crystal & space group & system & functional & shortest distance between the two I atoms [Å] \\
\hline
Hg$_{6}$S$_{5}$I & #1 & long dopant–dopant distance & DFT-PBE & 4.705 \\